Simulation summary

formula & space group & system & theory & remark & result & observed \\
\hline
Ta$_7$W intermetallic & Cmmm, orthorhombic & +2% [100] uniaxial strain & GGA-PBEsol & - & N(E) within ~0.2 eV of E$_F$ 1.183 states/eV per atom; E$_{strain}$ 3.636 meV/atom; σ (uniaxial, tension positive) 3.355 GPa & - \\
molybdenum phosphide (MoP$_2$) & Cmc2$_1$, orthorhombic & at 3 GPa & DFT-LDA & - & N(E) within ~0.2 eV of E$_F$ 0.160 states/eV per atom & - \\
SnCdZn2O4 & P3m1 & - & DFT-LDA & - & N(E) within ~0.2 eV of E$_F$ 0.106 states/eV per atom & - \\
CaCo2AsP & I4mm & - & LDA+SOC & - & N(E) within ~0.2 eV of E$_F$ 0.671 states/eV per atom; maximum site-projected spin moment 0.502 μB; largest orbital moment magnitude on any atom 0.027 μB & - \\
iron palladium selenide (FePd$_2$Se$_2$) & Ibam, orthorhombic & -1.6% [010] uniaxial strain & HSE06 hybrid DFT & - & N(E) within ~0.2 eV of E$_F$ 0.339 states/eV per atom; spin polarization around the Fermi energy 15.24 %; maximum site-projected spin moment 2.829 μB & - \\
Cu$_4$S$_3$Se & P$\bar{4}$m2, tetragonal & - & DFT-LDA & - & N(E) within ~0.2 eV of E$_F$ 0.781 states/eV per atom & - \\
V$_2$CSb & P6$_3$/mmc, hexagonal & - & r2SCAN+SOC & - & N(E) within ~0.2 eV of E$_F$ 0.925 states/eV per atom & - \\
CoCu6 & C2/m & - & HSE06 hybrid DFT & - & N(E) within ~0.2 eV of E$_F$ 0.246 states/eV per atom; spin polarization around the Fermi energy -12.18 %; maximum site-projected spin moment 2.160 μB & - \\
Sr3MoS6 & C2/m & - & GGA-PBEsol & - & N(E) within ~0.2 eV of E$_F$ 0.242 states/eV per atom & - \\
Sc4In3Te & Cmmm & on the lattice of Sc4Bi3Te & AM05 & - & N(E) within ~0.2 eV of E$_F$ 0.826 states/eV per atom & - \\
L12 GaFe$_3$ & - & -1% [110] uniaxial strain & GGA-PBEsol & - & N(E) within ~0.2 eV of E$_F$ 0.490 states/eV per atom; mean magnitude of the group velocity on the Fermi surface 2.788 10⁵ m/s; spin polarization around the Fermi energy -21.52 %; maximum site-projected spin moment 2.372 μB; E$_{strain}$ 0.771 meV/atom; σ (uniaxial, tension positive) -1.904 GPa & unstrained GaFe3 (Fm-3m): ordered moment = 2.18 μB (for Fe, 298 K, site D) \\
Ca$_3$Y intermetallic & Cmmm, orthorhombic & at 6 GPa & GGA-PBEsol & - & N(E) within ~0.2 eV of E$_F$ 1.473 states/eV per atom; mean magnitude of the group velocity on the Fermi surface 1.639 10⁵ m/s & - \\
PbBa$_2$GeO$_6$ & P4/mmm, tetragonal & - & GGA-PBEsol & - & N(E) within ~0.2 eV of E$_F$ 0.324 states/eV per atom & - \\
copper aluminum selenide (CuAl$_2$Se$_4$) & R$\bar{3}$m, rhombohedral & - & MS1 & doubtful & N(E) within ~0.2 eV of E$_F$ 0.329 states/eV per atom & - \\
Ti$_4$AgAl$_5$ intermetallic & P4/mmm, tetragonal & +2.4% [001] uniaxial strain & r2SCAN meta-GGA & - & N(E) within ~0.2 eV of E$_F$ 0.652 states/eV per atom; E$_{strain}$ 3.131 meV/atom; σ (uniaxial, tension positive) 2.558 GPa & - \\
Fe$_4$PtNi intermetallic & Cmmm, orthorhombic & (001) biaxial strain, ε = +1.6% & GGA-PBEsol & - & N(E) within ~0.2 eV of E$_F$ 0.940 states/eV per atom; spin polarization around the Fermi energy -16.68 %; maximum site-projected spin moment 2.587 μB; E$_{strain}$ 2.056 meV/atom; average in-plane stress (tensile positive) 1.951 GPa & - \\
MnNiP & P4/nmm & - & WC & - & N(E) within ~0.2 eV of E$_F$ 0.529 states/eV per atom; spin polarization around the Fermi energy -72.51 %; maximum site-projected spin moment 2.063 μB; magnetocrystalline anisotropy energy (MAE, easy axis positive) -0.091 meV/atom; MCA energy density (+ easy axis, − easy plane) -1.312 MJ/m³; M$_{orb}$ for the most magnetic atomic species 0.015 μB & - \\
Ti5Fe & Cmmm & - & GGA-PBEsol & doubtful: two programs disagree under PBEsol & N(E) within ~0.2 eV of E$_F$ 1.202 states/eV per atom & - \\
GeSe & P63/mmc & at 1 GPa & MS2 & - & N(E) within ~0.2 eV of E$_F$ 0.145 states/eV per atom & - \\
1T-NbTe$_2$ & - & - & HSE06+D3(BJ) & - & N(E) within ~0.2 eV of E$_F$ 0.483 states/eV per atom; mean magnitude of the group velocity on the Fermi surface 5.960 10⁵ m/s & - \\
Cu2Al3 & P-3m1 & +2.4% uniaxial strain along [1-100] & vdW-DF-cx & - & N(E) within ~0.2 eV of E$_F$ 0.291 states/eV per atom; E$_{strain}$ 2.418 meV/atom; σ (uniaxial, tension positive) 1.710 GPa & - \\
Mg$_2$CoZn$_3$ intermetallic & R$\bar{3}$m, rhombohedral & +3.6% [11$\bar{2}$0]/[1$\bar{1}$00] shear strain & HISS & doubtful: the cells may be in different spin or electronic states, so their differences needn't come from the stated change & N(E) within ~0.2 eV of E$_F$ 0.407 states/eV per atom; E$_{strain}$ 2.400 meV/atom; σ$_{shear}$ 1.689 GPa & - \\
Mo3Ru3AgAl & Pmm2 & +1.5% shear strain between [010] and [001] & r2SCAN meta-GGA & - & N(E) within ~0.2 eV of E$_F$ 0.905 states/eV per atom; E$_{strain}$ 0.505 meV/atom; σ$_{shear}$ 0.724 GPa & - \\
Ta$_3$TiC$_2$Pb$_2$ & P3m1, trigonal & - & GGA-PBEsol & - & N(E) within ~0.2 eV of E$_F$ 0.438 states/eV per atom; Voigt–Reuss–Hill shear modulus 79.84 GPa; Young's modulus (Voigt–Reuss–Hill average) 205.2 GPa; elastic stiffness coefficient c$_{11}$ 272.0 GPa; elastic stiffness coefficient c$_{12}$ 103.7 GPa; elastic stiffness coefficient c$_{13}$ 109.1 GPa & - \\